First-principles data

r2SCAN run on amorphous indium-gallium oxide (1:1 In:Ga), O atom (neighbours Ga at 1.90 Å (which has 4 O), Ga at 1.93 Å (4 O), Ga at 1.98 Å (5 O); 2.38 Å from the defect) at an O vacancy (charge 0; the missing O was bonded to 3 Ga; nearest metals Ga at 1.5 Å, Ga at 1.6 Å, Ga at 2.4 Å, In at 3.4 Å and Ga at 3.4 Å) (remark: such values missed their lab check; a learned potential made the glass) finished: C_Q(¹⁷O) = 4.77 MHz, EFG asymmetry parameter η = 0.46
r2SCAN run on amorphous In-Ga-Zn-O (In:Ga:Zn = 3:2:1), O atom (neighbours Ga at 1.86 Å (which has 5 O), Zn at 1.88 Å (3 O), In at 2.05 Å (5 O); 3.65 Å from the defect) at an O vacancy holding one H (charge +1; as H on metal; the missing O was bonded to 1 Ga and 3 Zn; nearest metals Ga at 1.8 Å, Zn at 2.1 Å, Zn at 2.4 Å, Zn at 2.5 Å and In at 3.2 Å) (remark: such values missed their lab check; a learned potential made the glass) finished: C_Q(¹⁷O) = 5.07 MHz, EFG asymmetry parameter η = 0.39